DFT results

We ran HSE06+SOC on electrons in monoclinic O₄WZn (P2/c, No. 13) and found that its (S²σ/τ)_max at T = 300 K is 5.1 ×10¹⁰ W/(m K² s), its (S²σ/τ)_max at T = 600 K is 14 ×10¹⁰ W/(m K² s) and its (S²σ/τ)_max at T = 900 K is 21 ×10¹⁰ W/(m K² s).
When hexagonal AsMn is calculated with r2SCAN, the rms vibrational amplitude of manganese in the c direction at 298 K is 0.079 angstrom, the rms displacement of Mn perpendicular to c at 298 K is 0.093 angstrom, the rms vibrational amplitude of arsenic in the c direction at 298 K is 0.094 angstrom and the rms displacement of As perpendicular to c at 298 K is 0.081 angstrom.
We ran r²SCAN and r²SCAN+rVV10 on rhombohedral ordered Ba₀.₅Sr₀.₅S (R3̄m, No. 166) and found that its εs is 11.4.
We ran r2SCAN on hexagonal AuSbYb (P6₃mc, No. 186) and found that its ⟨ωph⟩ is 86 1/cm, its Debye temperature from the mean phonon frequency is 164 K, its widest gap in the phonon density of states is 13 1/cm, its zero-point energy is 15.9 meV/atom and its specific heat at constant volume at 298 K is 0.150 J/(g K).